Simulation summary

| formula | space group | method | electron occupation of the 5d subshell per dysprosium atom | centroid of the occupied Dy 5d PDOS (EF = 0) [eV] | electron occupation of the 5d subshell per gold atom | centroid of the occupied Au 5d PDOS (EF = 0) [eV] | electron occupation of the 5s subshell per tin atom | centroid of the occupied Sn 5s PDOS (EF = 0) [eV] |
|---|---|---|---|---|---|---|---|---|
| Dy2Au2Sn | P4_2/mnm, #136 | r2SCAN meta-GGA | 2.2 | -2.89 | 9.5 | -5.36 | 1.5 | -7.51 |